Computed values

DFT-PBEsol run on IrPt2CuAl8 in C222 finished: DOS within ~0.4 eV of E_F = 0.412 states/eV per atom